{"compound": "TiCoP", "space_group": "Pnma", "system": "(001) slab, d_slab = 13.5 Å", "method": "r²SCAN", "E_vac − E_F [eV]": 3.68}
{"compound": "TaPd3", "space_group": "Pmmn", "system": "(100) slab, d_slab = 4.5 Å", "method": "GGA-PBEsol", "E_vac − E_F [eV]": 5.17}
{"compound": "Ti2TaZn6", "space_group": "P6/mmm", "system": "(10-10) surface, 12.6 Å film", "method": "r²SCAN", "E_vac − E_F [eV]": 4.75}
{"compound": "SrZn2", "space_group": "P6/mmm", "system": "(11-20) surface, 11.1 Å film", "method": "r2SCAN+SOC", "E_vac − E_F [eV]": 3.05}
{"compound": "TiAu2", "space_group": "I4/mmm", "system": "(101) slab, d_slab = 9.5 Å", "method": "r²SCAN", "E_vac − E_F [eV]": 4.88}
{"compound": "Zr4CoNi", "space_group": "I422", "system": "(100) slab, d_slab = 6.3 Å", "method": "HSE06", "E_vac − E_F [eV]": 2.89}
{"compound": "RuCoNi", "space_group": "C2/m", "system": "(100) slab, d_slab = 15.7 Å", "method": "HSE06", "remark": "doubtful", "E_vac − E_F [eV]": 3.82}
{"compound": "Mg2Sc2Cu", "space_group": "I4/mmm", "system": "(110) slab, d_slab = 6.9 Å", "method": "r²SCAN", "E_vac − E_F [eV]": 3.45}